When Nb2Co3Al (P63/mmc) is calculated with DFT-r2SCAN, the largest atomic moment is 1.90 μB, the magnetisation is 0.93 T, the size of the spin polarisation at Fermi level is 20 % and the lead of parallel spins over the best other order is 27 meV per magnetic atom.